Simulation summary

When substitutional Be on the Ir site in CoSb2-type IrN2 (1 in every 12 substituted) is calculated with r2SCAN+rVV10+SOC, the calculated E_gap (HOMO-LUMO) is 0.000 eV.
When monoclinic Zn2Hg4Se3Te3 (space group Pm, no. 6) is calculated with DFT (r2SCAN), the calculated E_gap (HOMO-LUMO) is 0.000 eV.